Relaxed structures from a DFT study of In on Al's site near the interface of amorphous Al2O3 on amorphous InGaZnO4

They can include metastable forms and reference structures, such as a clean host or a free molecule. Learned potentials proposed many of the starting structures, and made any amorphous part.

A periodic cell (Al103Ga40In41O316Zn40), relaxed in HSE06:
540
Lattice="11 11 0 -11 11 0 0 0 25.6374" pbc="T T T"
O -3.43 9.439 0.228
O 0.223 9.895 0.228
O 0.275 20.912 0.241
Ga -2.721 3.722 0.32
O 7.59 9.405 0.316
Ga -2.646 14.706 0.327
In 2.561 3.908 0.544
O 5.565 7.107 0.465
In 2.596 14.92 0.486
O -5.301 7.172 0.641
Zn 6.854 11.179 0.615
Zn -4.073 11.213 0.661
Zn -7.45 11.538 0.675
Zn 3.571 11.498 0.667
O -2.036 5.298 1.091
In -7.424 7.498 1.06
In -1.613 9.037 1.079
Ga -5.348 16.258 1.073
O -1.96 16.291 1.078
Ga 5.688 16.286 1.065
In -0.016 17.109 1.141
O 1.381 18.703 1.107
In -1.557 20.067 1.108
In -0.076 6.102 1.161
In 3.48 7.482 1.178
O 1.28 7.716 1.211
O -5.19 14.197 1.195
O 5.862 14.191 1.166
O 3.837 16.378 1.276
O 3.803 5.361 1.375
O -1.954 2.658 1.639
O -7.652 9.794 1.583
O 3.312 9.761 1.597
O 3.073 13.176 1.626
O -1.886 13.644 1.639
Zn 0.024 13.846 1.635
Zn -0.05 2.874 1.655
O 0.41 11.912 1.734
O -7.952 13.169 1.679
O 0.376 0.948 1.754
Zn -9.525 9.631 1.828
Zn 1.432 9.676 1.829
O 0.894 4.458 2.217
O 5.687 11.266 2.213
O 0.954 15.439 2.168
O -5.189 11.263 2.329
O -2.198 10.547 2.49
O -1.332 18.495 2.538
O -1.354 7.501 2.553
O 8.844 10.505 2.595
Ga -5.199 13.081 2.583
Ga 5.806 13.051 2.551
O -4.604 16.594 2.834
O -4.619 5.541 2.854
Zn -2.547 16.766 2.905
Zn -2.559 5.762 2.955
O -6.698 7.684 3.062
O 4.344 7.694 3.109
Ga -0.635 11.274 3.096
Ga 10.407 11.274 3.151
In 4.316 9.885 3.443
Ga 2.872 12.99 3.425
O 0.406 9.716 3.516
In -6.719 9.855 3.467
Ga -8.143 12.994 3.473
Zn -2.143 13.843 3.541
O 0.44 20.684 3.499
Zn -2.171 2.794 3.557
O 1.103 17.677 3.671
O 1.117 6.708 3.773
O 7.148 12.937 3.816
O -3.832 13.034 3.817
O 4.626 13.629 3.884
O -6.391 13.658 3.899
Ga 1.389 15.838 3.947
Ga 1.361 4.859 3.994
Ga -0.222 7.953 3.952
Zn 5.031 15.628 3.987
Zn -5.988 15.683 3.973
Ga -0.222 18.922 3.955
In -3.62 10.893 4.139
O 2.931 11.323 4.128
O -8.076 11.32 4.164
O -1.712 4.494 4.275
Zn 2.943 7.097 4.348
In -4.978 7.303 4.272
In 6.066 7.352 4.34
In 7.505 10.876 4.291
O -1.713 15.549 4.257
Zn 2.908 18.084 4.269
O 1.651 2.987 4.387
O -4.962 9.36 4.411
O 6.082 9.416 4.389
O 1.664 13.972 4.351
O -0.878 12.445 4.49
O -0.899 1.419 4.553
O 3.225 5.153 4.591
O 3.243 16.148 4.554
O -3.102 6.875 4.996
Zn -9.374 10.128 5.044
Zn 1.638 10.156 5.033
O -8 8.792 5.132
O -3.086 17.93 5.102
O 3.015 8.831 5.157
O -2.248 10.066 5.504
Ga -5.29 13.403 5.512
Ga 5.732 13.355 5.519
O -4.821 15.207 5.524
O 6.207 15.155 5.523
Zn 0.114 2.896 5.671
O -0.372 8.102 5.748
O 8.816 10.076 5.707
Zn 0.152 13.931 5.671
O -0.315 19.063 5.741
O 0.844 4.878 5.908
O -4.425 11.87 5.942
O 0.878 15.875 5.856
In -2.753 4.991 5.963
In -2.742 16.009 5.967
O -5.916 6.803 6.119
O 5.046 6.838 6.131
O 6.669 11.892 6.05
In 2.781 4.007 6.384
In 2.807 15.007 6.352
In -2.351 8.216 6.546
In -1.216 11.523 6.494
O -6.855 13.303 6.594
O 4.15 13.298 6.574
Zn 0.287 6.533 6.717
O 0.836 10.725 6.725
Zn 0.32 17.493 6.723
In -2.251 19.208 6.705
O -10.111 10.705 6.753
In 9.834 11.498 6.754
In -7.093 8.263 6.936
In 3.905 8.317 6.969
O -1.249 13.585 7.041
O -1.262 2.583 7.102
Zn -8.245 11.904 7.1
Zn 2.761 11.916 7.118
O 1.494 2.505 7.193
O 1.511 13.519 7.186
O -6.821 10.36 7.301
O 4.196 10.4 7.337
Zn -5.359 5.38 7.4
O -1.612 6.309 7.364
Zn -5.367 16.383 7.378
O -1.553 17.228 7.384
O 1.739 7.691 7.623
O 1.805 18.628 7.598
In -4.624 10.808 7.668
O -3.567 4.44 7.801
O -3.941 8.801 7.789
In 6.447 10.824 7.785
O -3.567 15.416 7.791
O 7.06 8.802 7.855
Ga 0.828 9.303 7.924
Ga 0.864 20.227 7.886
O 3.991 4.477 8.008
O 3.987 15.485 7.99
O -2.557 11.41 8.148
O 8.476 11.42 8.409
In -2.905 13.542 8.507
In 8.077 13.574 8.548
Ga 4.397 13.719 8.547
O -0.839 19.879 8.48
Ga -6.578 13.698 8.556
O -0.852 9.071 8.675
O -4.91 12.874 8.663
O 6.069 12.911 8.663
In 0.252 3.042 8.807
In 0.254 14.012 8.803
Zn -2.456 5.553 9.009
O -6.78 8.305 9.037
Zn -2.425 16.479 9.024
O 4.212 8.33 9.067
O -7.648 12.136 9.103
O 3.329 12.181 9.122
Ga -7.101 10.192 9.193
Ga 3.898 10.229 9.221
O -5.075 6.098 9.3
O 5.908 6.101 9.268
O -9.019 9.729 9.339
O 1.987 9.772 9.352
O -0.032 1.077 9.468
O -1.542 3.852 9.64
Zn 2.254 7.598 9.586
In -4.692 8.137 9.632
O -0.033 12.096 9.557
O -1.553 14.767 9.641
Zn 2.256 18.57 9.58
In 6.309 8.12 9.671
O -5.283 10.362 9.793
O 5.68 10.424 9.869
O 1.653 3.911 10.033
In -1.626 10.915 9.982
O 1.664 14.906 10.011
Zn -9.328 11.503 10.07
Zn 1.668 11.513 10.141
Ga -1.022 18.922 10.073
O -2.679 7.095 10.23
Ga -1.004 7.922 10.174
O -2.668 18.04 10.215
Ga 4.689 5.284 10.347
O 0.488 6.936 10.42
In 9.391 11.211 10.434
O -6.495 14.425 10.37
O 4.512 14.432 10.379
Ga 4.701 16.292 10.393
O 0.476 17.94 10.402
Zn -4.852 12.221 10.561
Zn 6.04 12.355 10.573
O -2.904 12.483 10.594
O 7.976 12.726 10.681
O 3.205 6.411 10.77
O 3.217 17.425 10.779
Ga 2.859 3.02 11.183
Ga 2.853 14.031 11.193
O -1.25 9.386 11.334
O -1.259 20.363 11.271
In 1.215 5.349 11.632
In 1.179 16.332 11.598
In -1.841 3.069 11.713
O -8.841 12.407 11.667
O 2.173 12.422 11.717
In -1.794 13.827 11.731
O 5.898 8.47 11.95
O -7.611 9.369 11.854
O 3.39 9.356 11.851
O 5.436 5.925 12.013
Zn -3.506 6.376 11.988
Ga -6.778 7.521 11.997
Ga 4.219 7.512 11.978
O -5.102 8.477 11.989
Zn -3.451 17.248 11.957
O -5.577 5.937 12.051
O -5.748 12.217 12.241
O -0.06 3.739 12.301
O 5.224 12.229 12.28
O -0.048 14.685 12.258
Zn -6.002 10.33 12.422
Zn 5.021 10.33 12.359
O -2.883 15.497 12.389
O -0.9 1.044 12.528
O 2.833 4.23 12.535
O -2.917 4.644 12.45
O 2.835 15.271 12.516
O -0.87 12.089 12.813
Ga 0.909 1.255 12.984
Ga -1.207 8.968 13.136
Ga 0.952 12.273 13.071
Ga -1.199 19.888 13.064
O -2.7 18.739 13.195
O -2.707 7.794 13.251
Ga -8.72 9.12 13.329
Ga 2.292 9.125 13.338
Zn 4.362 4.884 13.415
O 0.541 8.299 13.449
O 0.546 19.268 13.414
O 3.257 7.354 13.511
Zn 4.342 15.894 13.461
O 3.258 18.376 13.53
O 0.587 16.613 13.641
O 0.637 5.635 13.675
Ga 6.693 8.434 13.75
Ga -5.066 13.033 13.702
Ga 5.957 13.041 13.708
Ga -4.321 8.46 13.807
O -3.219 13.174 13.79
O 7.818 13.221 13.777
O -9.515 10.753 13.892
O 1.547 10.758 13.927
O -5.12 14.84 14.024
O 5.873 14.837 14.033
Al 0.068 14.993 14.042
Al 0.059 4.032 14.099
Al -3.27 4.111 14.09
O -4.77 10.206 14.098
O 6.284 10.191 14.054
Al -3.235 15.044 14.054
O 0.893 2.469 14.313
O 1.027 13.543 14.344
O 9.5 9.963 14.515
O -1.52 9.952 14.633
Al 0.65 17.977 14.649
Al 0.654 7.009 14.679
In 9.307 12.075 14.739
In -1.697 12.078 14.81
O -1.545 14.8 14.835
O -1.583 3.892 14.853
O -3.516 16.571 15.024
O -3.566 5.617 15.071
O -7.93 9.25 15.118
O 3.121 9.235 15.108
O 5.749 7.595 15.194
O 4.128 5.69 15.33
Al -7.372 7.529 15.344
Al 3.659 7.508 15.311
O -5.276 7.635 15.254
O -5.694 12.461 15.385
O 5.354 12.456 15.393
O 4.121 16.718 15.359
O -0.798 7.248 15.632
Al -9.103 10.452 15.641
O -0.811 18.259 15.573
Al 1.959 10.445 15.668
Al -4.827 10.947 15.699
Al 6.219 10.93 15.658
O 3.058 3.385 15.804
O 1.988 6.787 15.774
O 3.089 14.418 15.848
Al -5.163 16.671 15.792
O 1.965 17.781 15.756
Al -5.191 5.726 15.87
O 0.671 4.262 16.039
Al -2.366 17.504 16.047
Al -1.187 19.999 15.984
Al 1.369 2.513 16.06
Al 2.453 5.037 16.052
Al -2.364 6.503 16.065
Al -1.174 8.985 16.091
Al 1.424 13.539 16.091
O 0.68 15.278 16.108
Al 2.456 16.061 16.103
O -3.187 11.329 16.238
O 7.86 11.309 16.208
O 8.186 8.273 16.332
O -8.79 12.001 16.31
O 2.257 12.014 16.315
O -0.525 1.885 16.399
O -2.82 8.251 16.388
O 0.47 9.673 16.375
Al -6.417 13.769 16.417
Al 4.608 13.764 16.423
O 0.42 20.695 16.387
O -0.455 12.884 16.471
Al -1.234 3.566 16.66
Al -1.152 14.591 16.656
O -5.485 9.768 16.819
O 5.55 9.752 16.764
O -5.253 15.104 16.773
O 5.734 15.121 16.793
Al 6.51 8.212 16.909
Al -4.499 8.237 16.958
O -2.103 5.152 17.209
O 3.981 7.678 17.243
O -2.91 13.822 17.232
O 8.05 13.817 17.238
O -2.046 16.157 17.177
O -7.058 7.687 17.302
O -4.311 17.389 17.325
O -4.379 6.412 17.401
Al -3.738 4.332 17.64
Al -3.7 15.337 17.596
O -8.295 10.187 17.715
O 2.72 10.166 17.674
O 2.498 5.201 17.822
Al 4.191 9.329 17.789
Al -3.109 12.175 17.786
Al 7.919 12.154 17.764
Al -6.835 9.333 17.861
O 4.302 12.933 17.933
O -6.727 12.95 17.935
O 2.532 16.225 17.871
O 1.503 2.591 18.042
Al 0.98 9.596 18.083
Al -8.388 12.069 18.149
Al 2.637 12.064 18.149
O 1.548 13.592 18.068
Al 0.961 20.609 18.104
Al 2.707 6.888 18.227
Al 2.723 17.892 18.344
O -0.702 3.519 18.48
O 1.36 7.954 18.536
O -0.668 14.531 18.492
Al 1.113 4.325 18.597
O -0.823 9.106 18.551
O 6.501 11.537 18.628
O -4.528 11.555 18.648
Al -0.113 12.803 18.625
Al 1.159 15.317 18.641
O 1.373 18.971 18.563
O -0.789 20.125 18.637
Al -0.11 1.822 18.712
O -4.277 8.517 18.736
O 6.727 8.482 18.692
O 0.077 5.766 18.815
O 0.866 11.22 18.819
O -1.678 11.827 18.751
O 9.331 11.848 18.776
O -10.14 11.235 18.861
O 0.138 16.769 18.896
Al -3.771 17.781 19.125
Al -1.563 5.066 19.207
Al -3.812 6.804 19.166
Al -1.522 16.066 19.193
O -3.547 4.754 19.345
O -2.074 6.85 19.345
Al -0.317 7.442 19.253
O -3.516 15.763 19.301
O -2.039 17.847 19.307
Al -0.294 18.46 19.288
Al -5.887 12.537 19.478
Al 5.122 12.506 19.471
O -6.467 9.374 19.643
O 4.559 9.379 19.56
Al -1.533 10.316 19.649
Al 9.507 10.345 19.692
O 3.493 6.739 19.806
Al -4.638 9.997 19.799
Al 6.394 9.982 19.762
O -7.686 11.922 19.9
O 3.339 11.877 19.882
O 3.455 17.756 19.953
O 1.799 4.3 20.312
O 5.979 6.399 20.33
O -5.057 6.405 20.375
O 0.444 12.924 20.441
O -4.957 13.801 20.428
O 5.986 13.806 20.449
O 1.878 15.25 20.352
O 0.479 1.964 20.473
O -3.019 10.197 20.505
O 8.003 10.166 20.493
Al 4.862 7.788 20.578
Al -6.164 7.789 20.744
Al 0.96 11.213 20.707
Al -4.831 15.623 20.747
O 2.034 9.765 20.808
Al -9.999 11.245 20.752
Al 6.147 15.629 20.796
O -1.216 4.71 20.927
Al 2.967 5.487 20.913
O -8.937 9.783 20.872
Al 3.743 10.434 20.923
O -5.452 11.384 20.886
O 5.576 11.353 20.86
O -1.204 15.723 20.921
O 0.139 7.438 20.974
Al -7.251 10.514 20.96
O 0.11 18.498 21.016
O -0.564 10.368 21.074
O 10.447 10.454 21.135
Al 2.947 16.485 21.061
O 4.369 4.541 21.425
O 6.192 8.785 21.402
Al 1.35 3.044 21.498
O -4.818 8.817 21.462
Al 1.297 14.002 21.473
O 4.37 15.572 21.637
Al 1.656 8.184 21.719
Al 0.094 5.759 21.801
O 3.614 8.266 21.816
Al -4.428 12.717 21.841
Al 6.603 12.661 21.809
Al 0.053 16.802 21.808
Al 1.663 19.195 21.782
O -7.395 8.247 22.017
O 1.915 6.292 22.118
Al -3.422 9.648 22.13
Al 7.581 9.608 22.113
O -2.716 13.319 22.249
O 8.271 13.349 22.241
O 1.818 17.283 22.159
O -3.807 4.856 22.3
O -3.745 15.82 22.253
Al -2.117 4.208 22.378
Al -2.072 15.145 22.357
O 1 11.457 22.522
O 2.682 13.45 22.507
O 0.448 4.01 22.646
O -9.943 11.55 22.551
O -8.245 13.612 22.554
O 0.398 14.95 22.63
O 3.855 10.904 22.728
O -7.134 10.989 22.765
Al -0.392 10.233 22.86
Al 4.142 14.358 22.908
Al -0.37 21.284 22.898
O -1.957 9.08 22.973
O 9.033 9.067 22.994
O -4.038 11.129 23.011
O 6.986 11.104 22.971
Al -6.789 14.655 22.998
O -1.198 5.951 23.062
O 5.618 13.41 23.109
O -5.357 13.557 23.146
O -1.211 16.941 23.088
O 0.757 8.833 23.262
Al 2.469 11.832 23.299
Al -8.48 11.991 23.329
O 0.767 19.891 23.281
O 4.952 5.705 23.586
O -5.975 6.431 23.608
In 4.134 7.54 23.615
Al -6.863 7.892 23.636
Al -4.426 5.743 23.71
Al -1.733 7.462 23.735
Al -5.665 10.806 23.734
Al 5.348 10.779 23.679
Al -4.331 16.581 23.734
Al -1.749 18.453 23.757
Al -2.306 12.699 23.872
Al 8.712 12.736 23.858
O -1.686 3.546 24.199
O -3.424 7.151 24.174
O -5.646 9.108 24.243
O 5.477 9.098 24.214
O -1.005 11.514 24.165
O 10.006 11.541 24.181
O -1.68 14.513 24.208
O -3.48 18.102 24.154
Al 0.099 3.93 24.339
Al 0.105 14.894 24.331
O 4.065 14.452 24.676
O -6.967 14.406 24.773
O 2.82 19.036 24.763
O 2.707 7.98 24.91
Al 0.96 8.379 25.036
O 2.142 11.497 24.958
O -8.85 11.575 24.97
Al -5.291 13.615 25.04
Al 5.715 13.617 25
Al 1.031 19.397 25.006
O -4.31 4.599 25.101
O 1.002 5.121 25.242
O -0.774 7.644 25.221
Al -4.447 8.197 25.185
Al 6.587 8.196 25.22
O -5.802 11.792 25.21
O 5.185 11.778 25.154
O -3.485 12.912 25.203
O 7.503 12.935 25.162
O -4.218 15.547 25.178
O 1.016 16.096 25.207
O -0.755 18.668 25.223
O 0.575 13.535 25.338
O 0.551 2.574 25.367
Al 0.447 0.747 25.515
Al 0.433 11.713 25.485
